Calculated properties

The point defect C_i in monoclinic ZrO2 in #14 (in the growth that favours it most, with chemical potentials relative to the elements of 0 eV for C) was studied in r²SCAN with HSE06 band edges (remark: a lower state may be missing; an unsure finite-size correction; not checked against measurements), where its formation energy in the +4 charge state with the Fermi level at the valence band maximum equals -5.93 eV.

Within r²SCAN with HSE06 band edges, the point defect Hf_Al in Al7BN8 in #8 (an ordered alloy, on the 4b site with 4 N neighbours at a mean 1.90 Å, in the growth that favours it most, with chemical potentials relative to the elements of -1.79 eV for Hf and -1.22 eV for Al) (remark: a lower state may be missing; the host itself is unstable; the chemical potentials are unsure; not checked against measurements) is found to have a formation energy in the +1 charge state with the Fermi level at the valence band maximum of -1.50 eV, a formation energy in the 0 charge state with the Fermi level at the valence band maximum of 2.35 eV, a formation energy in the -1 charge state with the Fermi level at the valence band maximum of 6.60 eV and a midgap formation energy of 1.05 eV.